Computed values

Q: What does r2SCAN give for an O atom (of a hydroxyl; neighbours In at 2.06 Å (which has 5 O), In at 2.10 Å (6 O); H at 0.988 Å; 0.99 Å from the defect) at interstitial H (charge +1; as a hydroxyl; nearest metals In at 2.6 Å, In at 2.6 Å, Ga at 2.8 Å, Zn at 3.1 Å and In at 3.1 Å) in reduced-density amorphous InGaZnO4 (ρ = 5.53 g cm⁻³) (remark: such values missed their lab check; a learned potential made the glass; includes a lasting rearrangement of the glass; the sign means little, as η is near 1)?
A: The ¹⁷O QCC (C_Q) is 6.02 MHz and the EFG tensor asymmetry is 0.80.